Computed values

r²SCAN gives an In atom (bonded to 7 O; 3.20 Å from the defect) at interstitial H (charge +1; as a hydroxyl; nearest metals In at 2.3 Å, In at 2.6 Å, In at 2.7 Å, In at 2.7 Å and Ga at 3.0 Å) in non-crystalline In-Ga oxide of metal composition In:Ga = 2:1 (remark: such values missed their lab check, which had only other elements; a learned potential made the glass) a quadrupole coupling C_Q of ¹¹⁵In of -165 MHz and a field-gradient asymmetry η of 0.81.
PBEsol on HSE06 geometries predicts that the titanium–boron complex (Ti(Hf)–B(Si)) in hafnon (hafnium(IV) silicate) (charge 0, spin 1/2, about Cs symmetry, nucleus: Ti with 8 O at 1.98 to 2.28 Å, part of the defect, 2.03 Å from the atom with the most spin) (remark: not checked against measurements; a lower, rearranged state exists) has a quadrupole coupling eQVzz/h of ⁴⁷Ti of 34.2 MHz.
LAK on r²SCAN geometries predicts that a Ga atom (bonded to 4 O at 1.81 to 1.93 Å) in non-crystalline Ga-Zn oxide of metal composition Ga:Zn = 1:5 (defect-free quenched configuration #3) (remark: such values missed their lab check; a learned potential made the glass) has a quadrupole coupling C_Q of ⁷¹Ga of -19.9 MHz.
r²SCAN gives carbon grain boundary diffusion in fcc rhodium at the Σ9 (114)[1-10] symmetric tilt GB (remark: this method missed its lab check) an activation energy including any defect formation (along [1-10]) of 0.78 eV, an activation energy including any defect formation (along [22-1]) of 1.90 eV, an activation energy in the easiest direction minus the bulk's of -0.83 eV and an activation energy in the easiest direction minus the bulk's, plus the segregation energy of -1.38 eV.
RPBE//r²SCAN+rVV10 gives the ligand transfer F* + SiCl(CH3)3 → Cl* + SiF(CH3)3, which hands Cl to a top Zn atom (originally bonded to 5 F) on ZnF2(110) slab (surface unit cell of 1.65 nm²) (remark: not checked against measurements) an energy of the most strongly bound state found (relative to the separated reactants) of -0.43 eV and a reaction energy (from the most strongly bound state found to the separated products) of -0.02 eV.
r²SCAN+rVV10 on r²SCAN geometries gives normal-density amorphous SiO2 prepared by bond switching with a single W interstitial (Fermi level at the middle of the band gap) (remark: not checked against measurements; the glass is a bond-switching model; no lower charge was tried) a most stable charge state of 0.00 e.
r²SCAN+rVV10 predicts that Ge(111), with one H on each top Ge atom, after adsorbing 3.2 HCl per nm² (1.25 nm² cell) (remark: a rebuilt layer, which a real surface needn't reach; from a provisional projection) has a mean Cl-Ge ICOHP (added Cl bonded to 1 Ge) of -5.87 eV and a mean Cl-Ge bond order ICOBI (added Cl bonded to 1 Ge) of 0.84.
DD-r²SCAN gives As on Si's site next to S on Si's site in diamond cubic Si [Fd-3m] (in its lowest form at each charge) a lowest principal value of the elastic dipole (positive if it expands the crystal) (charge +1, Fermi level at the valence band top) of -3.5 eV, a middle principal value of the elastic dipole (positive if it expands the crystal) (charge +1, Fermi level at the valence band top) of -3.5 eV and a highest principal value of the elastic dipole (positive if it expands the crystal) (charge +1, Fermi level at the valence band top) of 13.6 eV.
r²SCAN predicts that Se-doped AlAs (F-43m, 6.25% of As sites substituted, 1.4×10²¹ cm⁻³) (periodically doped with neutral impurities, r2SCAN cell parameters from before doping, excluding SOC) (remark: not checked against measurements) has a band velocity relative to the undoped band's (corrected for the array's band folding, at the Fermi surface) of 1.01, a spectral weight kept by the unfolded band (at the Fermi surface) of 97 %, a share of the band on Se (at the Fermi surface) of 4.2 % and a share of the band on the replaced atom before doping (at the Fermi surface) of 2.2 %.
RPBE ΔSCF on r²SCAN+rVV10 geometries gives an F atom (in F5Mo; bonded to Mo, and to W of the surface; one of 2 alike) of reacted MoF6 (split into F5Mo (on O and W) and F (on W)) on W(110)-(2×1) with 0.5 ML of O in threefold hollow sites (at a coverage of 0.88/nm²) (remark: its lab check passed, but had no case like this; other products may be lower) a core-level F 1s binding energy (from the Fermi level, calibrated to one measured line) of 684.48 eV.
r²SCAN+rVV10 with HSE06 band edges predicts that Ge on Mo's site in 2H-MoTe2 [P63/mmc] (remark: not converged with the cell's size; a charge may not be stable) has a transition level above valence band (+1/0) of 0.30 eV and a transition level below conduction band (+1/0) of 0.89 eV.
PBE0-D3(BJ)/SMD//B3LYP-D4 gives the scission of the Si-N bond of Si(NHSiH3)2(NH2)-NH2 (a Si3N4 model cluster) by H2F3⁻ in aqueous solution (explicit solvation by 3 further H2O, 1 mol dm⁻³ etchant, associative mechanism as an alternative to the lowest route found) (remark: this method missed its lab check; ωB97M-V's Si-N barriers are far below those from measured etch rates) a Gibbs energy barrier at 25 °C (largest rise from the reactants or any minimum reached first) of 36.7 kJ/mol.
HSE06 on r²SCAN geometries predicts that a Ga atom (bonded to 4 O; 3.95 Å from the defect) at interstitial H (charge +1; as a hydroxyl; nearest metals Ga at 2.3 Å, Ga at 2.4 Å, Ga at 2.5 Å, Ga at 2.6 Å and Ga at 3.4 Å) in non-crystalline Ga-Zn oxide of metal composition Ga:Zn = 5:1 (remark: such values missed their lab check; a learned potential made the glass; includes a lasting rearrangement of the glass) has a quadrupole coupling C_Q of ⁷¹Ga of -9.0 MHz.
ωB97M-V//ωB97X-D3(BJ) predicts that gaseous IrF4I2 (remark: the doublet is spin-contaminated, so the true gap may be twice this; a species has a lower, rearranged form; strong spin-orbit coupling is left out) has an energy of the doublet relative to the quartet of 1.9 kJ/mol.
LAK on r²SCAN geometries predicts that an O atom (bonded to 3 Ga; 2.59 Å from the defect) at an O vacancy (charge 0; the missing O was bonded to 3 Ga; nearest metals Ga at 1.4 Å, Ga at 1.5 Å, Ga at 2.8 Å, Ga at 3.4 Å and Ga at 3.6 Å) in non-crystalline Ga-Zn oxide of metal composition Ga:Zn = 2:1 (remark: such values missed their lab check; a learned potential made the glass; includes a lasting rearrangement of the glass) has a quadrupole coupling C_Q of ¹⁷O of 6.17 MHz.
r²SCAN+rVV10 predicts that one Ar atom in silicon-rich hydrogenated amorphous silicon nitride (SiN:H) with 13% H (modelled as Si52N56H16) (remark: not checked against measurements; the glass is a bond-switching model) has a solution energy at the lowest site (from the free gas, negative if bound, median over 5 cells) of -0.03 eV and a solution energy at the lowest site with zero-point energy (from the free gas, negative if bound, median over 5 cells) of -0.01 eV.
LDA + Kubo-Greenwood on PBEsol geometries predicts that random vacancies on the Ni sublattice of Ni3Al (trinickel aluminide) [Pm-3m] (defect concentration 2.9 per 100 sites overall, 4% on the Ni sublattice, FM starting configuration, frozen lattice, orientationally averaged, 1/ρ = 1/ρ_↑ + 1/ρ_↓) (remark: the extrapolation to zero broadening is over 20% unsure; may be somewhat high, as the method gives the perfect crystal a resistivity too; spin mixing could raise it; spin-orbit coupling, which is left out, would probably raise it; any ferromagnetism of this host is weak, and may not be real) has a residual resistivity of 23.7 μΩ cm and a residual resistivity per defect concentration of 8.2 μΩ cm per % of sites.
HSE06 on r²SCAN+rVV10 geometries gives a free-standing (100) film of 6 cation layers cut from non-polar orthorhombic (Pbcn) ZrO2 (indexed on a 5.0 × 5.6 × 5.2 Å cell, bare) (remark: not checked against measurements; the Pbcn crystal isn't quite a minimum; it may have no barrier to the lower form; only metastable) a magnitude of the difference between its faces' vacuum levels of 0.03 eV.
r²SCAN with a full core hole predicts that an O atom (neighbours Zn at 1.95 Å (which has 4 O), In at 2.11 Å (6 O), In at 2.13 Å (5 O)) in amorphous In-Ga-Zn-O (In:Ga:Zn = 1:3:6) (quenched structure 7, no defects, broadening of 1 eV, energy axis shifted so the ZnO peak matches experiment) (remark: not checked against measurements; a learned potential made the glass) has a peak cross-section of the O K-edge absorption (1st of 3 peaks) of 0.75 Mb, a peak cross-section of the O K-edge absorption (2nd of 3 peaks) of 0.91 Mb and a peak cross-section of the O K-edge absorption (3rd of 3 peaks) of 0.40 Mb.
transition-state theory on r²SCAN+rVV10 gives the ligand transfer O* + CCl4 → O-CCl3* + Cl*, which hands Cl to a top Ni atom (originally bonded to 5 O) on clean NiO(100) (surface unit cell of 1.38 nm²) (remark: not checked against measurements; a spin crossing wasn't calculated; its electronic state is in doubt; other bonds change too) a log10 of the rate of crossing the barrier in s⁻¹ (from the gas at 1 Torr, per free site, 150 °C) of -1.7, a log10 of the rate of crossing the barrier in s⁻¹ (from the gas at 1 Torr, per free site, 250 °C) of -0.9, a log10 of the rate of crossing the barrier in s⁻¹ (from the gas at 1 Torr, per free site, 350 °C) of -0.3, a log10 of the rate constant of crossing the barrier in s⁻¹ (from an intermediate, 150 °C) of -2.0, a log10 of the rate constant of crossing the barrier in s⁻¹ (from an intermediate, 250 °C) of 1.0 and a log10 of the rate constant of crossing the barrier in s⁻¹ (from an intermediate, 350 °C) of 3.0.
LAK with a full core hole on r²SCAN geometries gives an O atom (of a hydroxyl; neighbours Ga at 1.86 Å (which has 5 O), In at 2.11 Å (6 O); H at 1.015 Å; 1.01 Å from the defect) at interstitial H (charge +1; as a hydroxyl; nearest metals Ga at 2.3 Å, In at 2.7 Å, In at 2.7 Å, In at 2.9 Å and In at 2.9 Å) in amorphous In-Ga-Zn-O (In:Ga:Zn = 3:1:2) (remark: such values missed their lab check; a learned potential made the glass; includes a lasting rearrangement of the glass) a shift of the onset of the O K-edge absorption (relative to the same atom without the defect) of 1.52 eV and a shift of the centroid of the O K-edge absorption (relative to the same atom without the defect) of 1.58 eV.
HSE06 on r²SCAN geometries predicts that a Ga atom (bonded to 5 O; 3.75 Å from the defect) at interstitial H (charge -1; as H on metal; nearest metals Zn at 1.7 Å, Ga at 2.0 Å, In at 2.2 Å, In at 2.3 Å and Zn at 2.9 Å) in amorphous In-Ga-Zn oxide (In:Ga:Zn = 2:3:1) (remark: such values missed their lab check; a learned potential made the glass; usually not the lowest form at this charge) has a quadrupole coupling C_Q of ⁷¹Ga of 11.1 MHz.
r²SCAN on r²SCAN+rVV10 geometries predicts that an Al atom (bonded to 3 C, and to O of the surface) of intact adsorbed AlMe3 on a-Si2N2O terminated by NH2 (1.7 nm⁻²), OH (3.4 nm⁻²) and NH (3.4 nm⁻²) (at a coverage of 0.85/nm²) (remark: one small patch, and a learned potential made the glass; the surface is metastable, as it has a lower form) has a Bader charge of Al (ground state) of 2.32 e, a Bader charge of Al (with the core hole, counting its charge) of 2.43 e and an adsorbate's gain of Bader electrons with the core hole (which overstates the charge transfer) of 0.15.
r²SCAN+rVV10//rev-vdW-DF2 predicts that the surface reaction SiH2I2* → SiH2I* + I* over MnP-structured RhSi(011), Si-terminated, axes b < a < c, with a preadsorbed F density of 10.1 per nm² (1.58 nm² surface supercell) (remark: the same calculation in rev-vdW-DF2 missed its lab check on clean surfaces' barriers; the layer has a lower arrangement that the search missed; the barrier may be too high, as the path starts above the reactants' lowest state; the surface itself rearranges; counts from the reactant's rearranged layer; the top may be too high, as its layer is in a higher form than the reactant's; may include a further rebuilding of the surface) has an energy of the transition state relative to the gas-phase reactant of 1.95 eV.
DD-PBE0 on HSE06 geometries predicts that the hydrogen–silicon complex (H(i)–Si(Y)) in cubic yttrium sesquioxide [Ia-3] (charge +1, spin 1/2, on the Y site with 6 O at a mean 2.28 Å, about C1 symmetry, nucleus: Si with 3 O at 1.66 to 1.67 Å, part of the defect and with the most spin) (remark: this charge is never the stable one; the isotropic part lacks core polarization) has an isotropic ²⁹Si hyperfine coupling a of -868 MHz and an axial ²⁹Si hyperfine coupling b (A∥ = a + 2b) of -49.3 MHz.
r²SCAN+rVV10//rev-vdW-DF2 predicts that the reaction ZrCpCl3* + H* → ZrCpCl2* + HCl* on Al-terminated D023-ZrAl3(110) (remark: the same calculation in rev-vdW-DF2 missed its lab check; the path's real top is probably higher; only an estimate, as no saddle converged) has an activation barrier from the separately adsorbed reactants of 1.54 eV.
CCSD(T)//ωB97X-D3(BJ) gives the gas-phase dissociative electron attachment e⁻ + SiCpF3 → SiF3⁻ + Cp (remark: not checked against measurements) a thermochemical threshold energy at 0 K of 1.17 eV.
r²SCAN ΔSCF on r²SCAN+rVV10 geometries predicts that an O atom (bonded to C, and to Ti of the surface) of intact adsorbed acetone on TiO2(101) (anatase, clean surface) (at a coverage of 0.86/nm²) has a core-level O 1s binding energy (from the vacuum level of the adsorbate-free surface, calibrated to one measured line) of 538.27 eV, a core-level O 1s binding-energy shift (relative to the substrate's own line) of 2.68 eV, an initial-state part of the O 1s shift (relative to the substrate's own line) of 1.02 eV and a final-state (screening) part of the O 1s shift (relative to the substrate's own line) of 1.66 eV.
HSE06 on r²SCAN geometries gives a Zn atom (bonded to 4 O; 2.67 Å from the defect) at an O vacancy holding one H (charge +1; as H on metal; the missing O was bonded to 3 In and 1 Zn; nearest metals In at 2.1 Å, In at 2.2 Å, In at 2.5 Å, Zn at 2.7 Å and In at 3.6 Å) in non-crystalline In-Zn oxide of metal composition In:Zn = 2:1 (remark: such values missed their lab check; a learned potential made the glass; includes a lasting rearrangement of the glass) a quadrupole coupling C_Q of ⁶⁷Zn of 35.1 MHz.
HISS gives an interstitial H atom near the interface of a HfSiO4 layer on Si(001) (0.2 Å into the amorphous HfSiO4 from interface 1, the upper (001) face of Si against HfSiO4, bonded to 1 Hf + 1 Si at charge +1, bonded to 1 Si at charge -1) (remark: one site in one model; one charge is only metastable; includes a wider rearrangement of the stack; not converged with the cell's size; the same calculation in HSE06 missed its lab check) a transition level above valence band of Si (+1/-1) of 1.53 eV.
r²SCAN ΔSCF gives an In atom (neighbours O at 2.07, 2.07, 2.10 and 2.19 Å; H at 1.90 Å; nearest metal Ga at 3.29 Å; 1.9 Å from the defect) at an O vacancy holding two H (charge 0; as two H on metals; the missing O was bonded to 3 In and 1 Ga; nearest metals In at 1.9 Å, In at 2.1 Å, Ga at 2.4 Å, In at 2.5 Å and In at 3.9 Å) in non-crystalline In-Ga oxide of metal composition In:Ga = 1:1 (remark: not checked against measurements; a learned potential made the glass) a core-level In 3d binding-energy shift (relative to its element's mean in the defect-free film) of 0.08 eV.
optB88-vdW//rev-vdW-DF2 gives SiH3Cl adsorbed at Ni/Si-terminated NiSi(111) with 1.3 nm⁻² of pre-adsorbed iPr-amd (1.54 nm² cell, iPr-amd: N,N'-diisopropylacetamidinate) (remark: the same calculation in rev-vdW-DF2 missed its lab check on clean surfaces; an adsorbed state may be short-lived) an adsorption energy (negative if bound) of -0.60 eV.